Simulation summary

Within r2SCAN+rVV10//rev-vdW-DF2, the reaction Ru(Me-amd)2(CO)* → Ru(Me-amd)2* + CO* on Ru(10-11) (Me-amd: N,N'-dimethylacetamidinate) (remark: this method puts whole depositions too far uphill) is found to have an energy of reaction with all species adsorbed separately of -0.57 eV.